Calculated properties

amorphous 3:1:2 indium-gallium-zinc oxide, O atom (bonded to 1 In, 1 Ga and 2 Zn; 3.33 Å from the defect) at an O vacancy (charge 0; the missing O was bonded to 1 In and 2 Zn; nearest metals Zn at 1.7 Å, Zn at 1.8 Å, In at 1.8 Å, In at 3.2 Å and Ga at 3.5 Å) / r2SCAN (remark: not checked against measurements; a learned potential made the glass; with the core hole its sign may differ) / initial-state contribution to the O 1s binding energy shift from the average over O atoms in the defect-free film 0.48 eV / O 1s binding energy shift in the initial-state approximation, relative to the same atom without the defect 0.05 eV
amorphous indium zinc oxide with an atomic In:Zn ratio of 1:1, O atom (bonded to 1 In and 3 Zn; 3.00 Å from the defect) at an O vacancy holding two H (charge +2; as one H on metal and a hydroxyl; the missing O was bonded to 3 In; nearest metals In at 1.9 Å, In at 2.3 Å, In at 2.7 Å, Zn at 3.3 Å and Zn at 3.4 Å) / r2SCAN (remark: not checked against measurements; a learned potential made the glass; includes a lasting rearrangement of the glass; without the cell's charged background, about 0.2 eV higher per unit of positive charge; with the core hole its sign may differ) / initial-state contribution to the O 1s binding energy shift from the average over O atoms in the defect-free film 0.03 eV / O 1s binding energy shift in the initial-state approximation, relative to the same atom without the defect -0.25 eV
low-density amorphous structure of InGaZnO4 at 5.24 grams per cubic centimetre, O atom (bonded to 1 In and 2 Ga; 3.98 Å from the defect) at interstitial H (charge +1; as a hydroxyl; nearest metals Ga at 2.4 Å, In at 2.6 Å, Zn at 2.7 Å, Ga at 2.9 Å and Zn at 3.4 Å) / r2SCAN (remark: not checked against measurements; a learned potential made the glass; without the cell's charged background, about 0.2 eV higher per unit of positive charge; with the core hole its sign may differ) / initial-state contribution to the O 1s binding energy shift from the average over O atoms in the defect-free film 0.25 eV / O 1s binding energy shift in the initial-state approximation, relative to the same atom without the defect 0.05 eV
amorphous gallium zinc oxide with an atomic Ga:Zn ratio of 1:1, O atom (bonded to 2 Ga and 2 Zn; 2.66 Å from the defect) at an O vacancy with one H 4.0 Å away (charge -1; as H on metal; the missing O was bonded to 2 Ga and 2 Zn; the metals nearest to the vacant site are Ga at 1.3 Å, Zn at 1.8 Å, Zn at 2.1 Å, Zn at 3.2 Å and Zn at 3.4 Å) / r2SCAN (remark: not checked against measurements; a learned potential made the glass; metals trap two of the electrons; without the cell's charged background, about 0.2 eV higher per unit of positive charge; with the core hole its sign may differ) / initial-state contribution to the O 1s binding energy shift from the average over O atoms in the defect-free film 0.46 eV / O 1s binding energy shift in the initial-state approximation, relative to the same atom without the defect -0.14 eV
amorphous 2:1:1 indium-gallium-zinc oxide, O atom (of a hydroxyl; neighbours Ga at 1.91 Å (which has 4 O), Zn at 2.00 Å (4 O), In at 2.47 Å (7 O); H at 0.981 Å; 0.98 Å from the defect) at interstitial H (charge -1; as a hydroxyl; nearest metals Ga at 2.2 Å, Zn at 2.3 Å, In at 2.4 Å, In at 3.0 Å and In at 3.0 Å) / r2SCAN (remark: not checked against measurements; a learned potential made the glass; it may ionize in a larger cell; metals trap two of the electrons, and in HSE06 such forms are almost never as stable as charge +1; without the cell's charged background, about 0.2 eV higher per unit of positive charge; with the core hole its sign may differ) / initial-state contribution to the O 1s binding energy shift from the average over O atoms in the defect-free film 0.77 eV / O 1s binding energy shift in the initial-state approximation, relative to the same atom without the defect 0.38 eV
amorphous 1:4:1 indium-gallium-zinc oxide, O atom (bonded to 1 In and 2 Ga; 3.07 Å from the defect) at an O vacancy with one H 2.5 Å away (charge +1; as H on metal; the missing O was bonded to 3 Ga; the metals nearest to the vacant site are Ga at 1.8 Å, Ga at 2.2 Å, Ga at 2.3 Å, Zn at 2.8 Å and Ga at 3.1 Å) / r2SCAN (remark: not checked against measurements; a learned potential made the glass; without the cell's charged background, about 0.2 eV higher per unit of positive charge; with the core hole its sign may differ) / initial-state contribution to the O 1s binding energy shift from the average over O atoms in the defect-free film 0.26 eV / O 1s binding energy shift in the initial-state approximation, relative to the same atom without the defect -0.11 eV
amorphous form of Ga2O3, O atom (bonded to 3 Ga; 2.61 Å from the defect) at an O vacancy with one H 2.5 Å away (charge -1; as H on metal; the missing O was bonded to 3 Ga; the metals nearest to the vacant site are Ga at 1.1 Å, Ga at 1.6 Å, Ga at 2.5 Å, Ga at 3.1 Å and Ga at 3.4 Å) / r2SCAN (remark: not checked against measurements; a learned potential made the glass; metals trap two of the electrons; without the cell's charged background, about 0.2 eV higher per unit of positive charge; with the core hole its sign may differ) / initial-state contribution to the O 1s binding energy shift from the average over O atoms in the defect-free film -0.11 eV / O 1s binding energy shift in the initial-state approximation, relative to the same atom without the defect 0.02 eV
amorphous 1:1:2 indium-gallium-zinc oxide, O atom (bonded to 2 In and 1 Ga; 3.90 Å from the defect) at an O vacancy holding one H (charge +1; as H on metal; the missing O was bonded to 1 Ga and 2 Zn; nearest metals Ga at 1.9 Å, Zn at 1.9 Å, Zn at 2.5 Å, Ga at 3.3 Å and Zn at 3.4 Å) / r2SCAN (remark: not checked against measurements; a learned potential made the glass; without the cell's charged background, about 0.2 eV higher per unit of positive charge; with the core hole its sign may differ) / initial-state contribution to the O 1s binding energy shift from the average over O atoms in the defect-free film -0.07 eV / O 1s binding energy shift in the initial-state approximation, relative to the same atom without the defect 0.04 eV
amorphous gallium zinc oxide with an atomic Ga:Zn ratio of 5:1, O atom (bonded to 2 Ga and 1 Zn; 3.36 Å from the defect) at interstitial H (charge +1; as a hydroxyl; nearest metals Ga at 2.3 Å, Zn at 2.3 Å, Ga at 2.7 Å, Ga at 3.0 Å and Ga at 3.6 Å) / r2SCAN (remark: not checked against measurements; a learned potential made the glass; without the cell's charged background, about 0.2 eV higher per unit of positive charge; with the core hole its sign may differ) / initial-state contribution to the O 1s binding energy shift from the average over O atoms in the defect-free film 0.23 eV / O 1s binding energy shift in the initial-state approximation, relative to the same atom without the defect 0.37 eV
amorphous 2:1:3 indium-gallium-zinc oxide, O atom (bonded to 2 In and 1 Zn; 1.84 Å from the defect) at interstitial H (charge +1; as a hydroxyl; nearest metals Zn at 2.3 Å, Ga at 2.5 Å, Ga at 2.6 Å, In at 2.6 Å and In at 2.9 Å) / r2SCAN (remark: not checked against measurements; a learned potential made the glass; without the cell's charged background, about 0.2 eV higher per unit of positive charge; with the core hole its sign may differ) / initial-state contribution to the O 1s binding energy shift from the average over O atoms in the defect-free film -0.03 eV / O 1s binding energy shift in the initial-state approximation, relative to the same atom without the defect 0.31 eV
amorphous In-Zn oxide (In:Zn = 1:5), O atom (bonded to 4 Zn; 3.54 Å from the defect) at an O vacancy holding one H (charge +1; as H on metal; the missing O was bonded to 4 Zn; nearest metals Zn at 1.9 Å, Zn at 1.9 Å, Zn at 2.1 Å, Zn at 2.6 Å and Zn at 3.2 Å) / r2SCAN (remark: not checked against measurements; a learned potential made the glass; without the cell's charged background, about 0.2 eV higher per unit of positive charge; with the core hole its sign may differ) / initial-state contribution to the O 1s binding energy shift from the average over O atoms in the defect-free film -0.32 eV / O 1s binding energy shift in the initial-state approximation, relative to the same atom without the defect 0.12 eV
amorphous In-Ga oxide (In:Ga = 1:1), O atom (bonded to 2 In and 1 Ga; 2.60 Å from the defect) at an O vacancy with one H 3.0 Å away (charge +1; as H on metal; the missing O was bonded to 2 In and 2 Ga; the metals nearest to the vacant site are In at 2.2 Å, Ga at 2.4 Å, Ga at 2.4 Å, In at 2.8 Å and Ga at 3.4 Å) / r2SCAN (remark: not checked against measurements; a learned potential made the glass; without the cell's charged background, about 0.2 eV higher per unit of positive charge; with the core hole its sign may differ) / initial-state contribution to the O 1s binding energy shift from the average over O atoms in the defect-free film -0.29 eV / O 1s binding energy shift in the initial-state approximation, relative to the same atom without the defect -0.14 eV
amorphous In-Ga-Zn oxide (In:Ga:Zn = 3:1:1), O atom (bonded to 1 In and 2 Ga; 3.18 Å from the defect) at an O vacancy holding one H (charge +1; as H on metal; the missing O was bonded to 1 In and 2 Ga; nearest metals Ga at 1.9 Å, Ga at 2.2 Å, In at 2.8 Å, In at 3.4 Å and In at 3.5 Å) / r2SCAN (remark: not checked against measurements; a learned potential made the glass; without the cell's charged background, about 0.2 eV higher per unit of positive charge; with the core hole its sign may differ) / initial-state contribution to the O 1s binding energy shift from the average over O atoms in the defect-free film 0.28 eV / O 1s binding energy shift in the initial-state approximation, relative to the same atom without the defect 0.02 eV
amorphous In-Ga-Zn oxide (In:Ga:Zn = 5:1:3), O atom (bonded to 4 In; 3.38 Å from the defect) at an O vacancy with one H 3.8 Å away (charge -1; as H on metal; the missing O was bonded to 1 Ga and 2 Zn; the metals nearest to the vacant site are In at 1.6 Å, In at 1.8 Å, Zn at 1.9 Å, Zn at 3.5 Å and In at 3.6 Å) / r2SCAN (remark: not checked against measurements; a learned potential made the glass; it may ionize in a larger cell; metals trap two of the electrons, and in HSE06 such forms are almost never as stable as charge +1; without the cell's charged background, about 0.2 eV higher per unit of positive charge; with the core hole its sign may differ) / initial-state contribution to the O 1s binding energy shift from the average over O atoms in the defect-free film 0.03 eV / O 1s binding energy shift in the initial-state approximation, relative to the same atom without the defect -0.01 eV
amorphous 10:1:1 indium-gallium-zinc oxide, O atom (neighbours Ga at 1.88 Å (which has 4 O), In at 2.10 Å (6 O), In at 2.25 Å (5 O), Zn at 2.44 Å (5 O); 3.33 Å from the defect) at an O vacancy (charge +2; the missing O was bonded to 3 In and 1 Ga; nearest metals Ga at 2.0 Å, In at 2.3 Å, In at 2.4 Å, In at 2.9 Å and In at 3.5 Å) / r2SCAN (remark: not checked against measurements; a learned potential made the glass; includes a lasting rearrangement of the glass; without the cell's charged background, about 0.2 eV higher per unit of positive charge; with the core hole its sign may differ) / initial-state contribution to the O 1s binding energy shift from the average over O atoms in the defect-free film 0.21 eV / O 1s binding energy shift in the initial-state approximation, relative to the same atom without the defect -0.46 eV
amorphous 4:1:1 indium-gallium-zinc oxide, O atom (bonded to 2 In, 1 Ga and 1 Zn; 3.05 Å from the defect) at an O vacancy (charge +2; the missing O was bonded to 4 In; nearest metals In at 2.0 Å, In at 2.6 Å, In at 2.6 Å, In at 2.7 Å and In at 3.6 Å) / r2SCAN (remark: not checked against measurements; a learned potential made the glass; includes a lasting rearrangement of the glass; without the cell's charged background, about 0.2 eV higher per unit of positive charge; with the core hole its sign may differ) / initial-state contribution to the O 1s binding energy shift from the average over O atoms in the defect-free film 0.13 eV / O 1s binding energy shift in the initial-state approximation, relative to the same atom without the defect 0.17 eV